DFT results

Calculations on MgScNi [P-62m, No. 189] with DFT (LDA) (remark: doubtful: it includes the strain energy of another functional's geometry) yield a ΔHf of -0.26 eV per atom.
Calculations on Li2H6S3O [Cm, No. 8] with MACE-MPA-0+D3(BJ) (machine-learned potential) yield a ΔHf of -0.73 eV per atom.